DFT results

Compound; Symmetry; Method; Remark; Formation energy [eV/atom]
K2MgCl2I2; I4/mmm; LDA; -; -1.9
tetragonal CuLaY2; P4/mmm; HSE06; doubtful: it includes the strain energy of another functional's geometry; -0.1
rhombohedral Br2CaHg; R-3m; r2SCAN+rVV10+SOC; -; -1.8
rhombohedral In2Pt3Te2; R-3m; HSE06; doubtful: it includes the strain energy of another functional's geometry; -0.4
cubic F6PdSr; Fm-3m; HSE06; -; -2.4
cubic AlCo2Cu; Fm-3m; MACE-MPA-0 (machine-learned potential); -; -0.2
orthorhombic Al5As4Sb; Imm2; PET-OMAD-S (machine-learned potential); -; -0.4
rhombohedral AlB2LaO6; R-3; r2SCAN; -; -3.2
tetragonal Ge2HfNb2Zr; I4mm; r2SCAN; -; -0.7
trigonal Cd3HgSeTe3; P3m1; MS0; -; -0.4
trigonal CaI6RhTl; P312; PET-MAD-S 1.6 (machine-learned potential); -; -1.0
rhombohedral AuLaMn2; R3m; revTPSS; "not the ground state; doubtful: it includes the strain energy of another functional's geometry"; 0.1
tetragonal AlBaCuSi2; I-4m2; PBEsol; -; -0.3
Ga3AlSeS5; Cm; PET-OMat-S (machine-learned potential); -; -0.7
orthorhombic Ca2GaPt2; Immm; AM05; doubtful: it includes the strain energy of another functional's geometry; -0.9
K2AuH5; I4mm; PET-OMat-S (machine-learned potential); -; -0.2
Ca2TaNO3; Cmcm; PBEsol; -; -2.6
rhombohedral CCsNO; R3m; HSE06; -; -1.0
hexagonal PPtSr; P-6m2; MACE-MPA-0 (machine-learned potential); -; -1.1
MgPtPdSi; Pmmm; r2SCAN; -; -0.6
orthorhombic Ba2O7Ta2; Imma; r2SCAN+D3(BJ); -; -3.3
rhombohedral LaLuPS; R3m; rMS-RPBEl; -; -1.8
ZrTi2Te6; P-31m; HSE06+D3(BJ); -; -0.9
orthorhombic AgCu3Ru2; Amm2; r2SCAN+rVV10; -; 0.5